Computed values

orthorhombic ScMg2O3 (Immm)
functional: r2SCAN
remark: the crystal is unstable
−ΔE for reaction with Mg(s): 0.04 eV per Mg atom

CdPo (F-43m)
functional: r²SCAN+rVV10
−ΔE for reaction with Mg(s): 0.86 eV per Mg atom
first-step mass gain due to Mg uptake: 7.6 %

Mn4Fe3Al (Immm)
functional: r2SCAN
remark: the crystal is unstable
−ΔE for reaction with Mg(s): 0.14 eV per Mg atom

orthorhombic Sc6SiS4 (Cmcm)
functional: r2SCAN
remark: the crystal is unstable
−ΔE for reaction with Mg(s): 0.42 eV per Mg atom

orthorhombic AlEr2Si3 (Pnma)
functional: r2SCAN
remark: the crystal is unstable
−ΔE for reaction with Mg(s): 0.55 eV per Mg atom

hexagonal In3Rh2Hf3 (P-62m)
functional: r2SCAN
−ΔE for reaction with Mg(s): 0.05 eV per Mg atom
first-step mass gain due to Mg uptake: 7.8 %

zinc-blende GeSi (F-43m)
functional: r²SCAN+rVV10
−ΔE for reaction with Mg(s): 0.54 eV per Mg atom
first-step mass gain due to Mg uptake: 48.3 %

cubic NpBaO3 (Pm-3m)
functional: r2SCAN
remark: the crystal is unstable
−ΔE for reaction with Mg(s): 0.30 eV per Mg atom

tetragonal La5CaTe8 (I-4)
functional: r2SCAN
remark: the crystal is unstable
−ΔE for reaction with Mg(s): 0.19 eV per Mg atom

orthorhombic AlPd2Er6 (Immm)
functional: r2SCAN
remark: the crystal is unstable
−ΔE for reaction with Mg(s): 0.30 eV per Mg atom

Zr3IrN (Cmcm)
functional: r2SCAN
−ΔE for reaction with Mg(s): 0.00 eV per Mg atom
first-step mass gain due to Mg uptake: 0.0 %